DFT results

Rb5AuPoO2 in P4/mmm / r²SCAN+rVV10 / energy above hull: 0.0 meV/atom / cohesive energy: 2.93 eV/atom / density: 4.74 g/cm³ / formation energy with spin-orbit coupling: -1.113 eV/atom
Mg4Au5In in P4/mmm / DFT (r2SCAN) (remark: metallic, and in good metals electrons carry most of the heat) / transverse sound speed: 1.30 km/s / mean sound speed: 1.48 km/s / Debye temperature: 168 K / minimum lattice thermal conductivity: 0.47 W/(m K)
Ta2NbIr in P42/mmc / DFT (r2SCAN) / plasma frequency: 3.94 eV / rms Fermi velocity: 5.23 ×10⁵ m/s / resistivity times mean free path: 17.2 ×10⁻¹⁶ Ω m² / lowest plasma frequency: 3.94 eV / highest plasma frequency: 3.95 eV / resistivity times mean free path along best axis: 17.1 ×10⁻¹⁶ Ω m²
In2GaF5 in P4/mmm / DFT (r2SCAN) / electron mass (in the ab plane): 0.63 m_e / electron mass (along c): 1.1 m_e
TlGdZnSe3 in Cmcm / r²SCAN+rVV10 / mean Bader charge (Tl): 0.62 e / mean Bader charge (Gd): 1.84 e / mean Bader charge (Zn): 0.70 e / mean Bader charge (Se): -1.06 e
BaSrMg2 in Fm-3m / DFT (r2SCAN) / reflectance (450 nm): 56 % / reflectance (550 nm): 56 % / reflectance (633 nm): 52 % / reflectance (650 nm): 50 %
CaPtO3 in R-3 / hybrid DFT (HSE06) / calculated least direct gap: 3.46 eV / calculated band gap with spin-orbit coupling: 3.42 eV / calculated least direct gap with spin-orbit coupling: 3.45 eV
CeIr2P2 in P4/nmm, 193Ir nuclear gamma resonance (NGR) spectrum / DFT (r2SCAN) / mean isomer shift against Ir metal: -0.12 mm/s
chromium tetraboride in Immm / DFT (r2SCAN) / states at the Fermi level per eV per atom of its element (Cr 3d): 0.29 / states at the Fermi level per eV per atom of its element (B 2p): 0.033
La2Se5 in Cmcm / r²SCAN+rVV10 / interband ε2 (3 eV): 3.1 / interband ε2 (5 eV): 7.8
LiYNiGe in F-43m / DFT (r2SCAN) / volume: 15 Å³ per atom
K5AsS4Cl2 in Amm2 / r²SCAN+rVV10 / energy of formation: -1.4 eV per atom